Calculated properties

- monoclinic HfO₂(-111) after fluorination to a coverage of 18.3 F/nm², one impact of a neutral 25 eV Ar atom, θ = 55°, impact parameters 1.85 Å to F at 1.2 Å above the top and 0.91 Å to F at 0.9 Å above the top, T = 0 K, depth z positive into the slab from the highest host atom, z < 0 above it: r2SCAN molecular dynamics (remark: the total energy wasn't well conserved; one trajectory, not a mean) Ek(slab) after 1.2 fs 0.00 eV, Ek(slab) after 7.1 fs 0.00 eV, Ek(slab) after 13 fs 0.00 eV, Ek(slab) after 18.9 fs 0.00 eV, Ek(slab) after 24.8 fs 0.00 eV, Ek(slab) after 30.8 fs 0.04 eV